| Formula | Symmetry | Method | Result |
|---|---|---|---|
| BaAgZn2 | R-3m | PET-OMAD-S (machine-learned potential) | elastic modulus C44 8.35 GPa; Hill-averaged Poisson ratio 0.351; polycrystalline longitudinal sound velocity 3.045 km s⁻¹; polycrystalline transverse sound velocity 1.458 km s⁻¹; θ_D from the mean sound velocity 167.9 K |
| Sr3Ca3As4P2 | P-62m | PET-OMAD-S (machine-learned potential) | elastic modulus C44 29.41 GPa; highest phonon frequency at q = 0 for the cell used in the calculation 340.8 cm⁻¹; alloy formation enthalpy from the P-62m parent compounds Ca3As2P and Sr3As2P 12.05 meV/atom; Hill-averaged Poisson ratio 0.268; polycrystalline longitudinal sound velocity 4.591 km s⁻¹; polycrystalline transverse sound velocity 2.583 km s⁻¹ |
| Ag3NO3S | #161 | MACE-MPA-0 (machine-learned potential) | elastic modulus C44 14.33 GPa; highest phonon frequency at q = 0 for the cell used in the calculation 935.8 cm⁻¹; Hill-averaged Poisson ratio 0.304; polycrystalline longitudinal sound velocity 2.750 km s⁻¹; polycrystalline transverse sound velocity 1.458 km s⁻¹; θ_D from the mean sound velocity 196.1 K |
| ScRhH6 | #166 | PET-OMAD-S (machine-learned potential) | elastic modulus C44 32.12 GPa; Hill-averaged Poisson ratio 0.214; polycrystalline longitudinal sound velocity 6.154 km s⁻¹; polycrystalline transverse sound velocity 3.714 km s⁻¹; θ_D from the mean sound velocity 635.5 K |
| MoSi2-type Zr2Pd | - | PET-OMAD-S (machine-learned potential) | elastic modulus C44 67.41 GPa; Hill-averaged Poisson ratio 0.352; polycrystalline longitudinal sound velocity 4.613 km s⁻¹; polycrystalline transverse sound velocity 2.203 km s⁻¹; θ_D from the mean sound velocity 274.6 K |
| TiPt2Ga | #194 | PET-MAD-S 1.6 (machine-learned potential) | elastic modulus C44 26.99 GPa; Hill-averaged Poisson ratio 0.369; polycrystalline longitudinal sound velocity 4.353 km s⁻¹; polycrystalline transverse sound velocity 1.984 km s⁻¹; θ_D from the mean sound velocity 263.5 K |
| BeCu2GeTe4 | #121 | PET-OMAD-S (machine-learned potential) | elastic modulus C44 35.82 GPa; Hill-averaged Poisson ratio 0.308; polycrystalline longitudinal sound velocity 3.890 km s⁻¹; polycrystalline transverse sound velocity 2.049 km s⁻¹; θ_D from the mean sound velocity 232.4 K |
| MgCd3STe3 | #156 | MACE-MPA-0 (machine-learned potential) | elastic modulus C44 9.98 GPa; Hill-averaged Poisson ratio 0.347; polycrystalline longitudinal sound velocity 3.292 km s⁻¹; polycrystalline transverse sound velocity 1.592 km s⁻¹; θ_D from the mean sound velocity 165.5 K |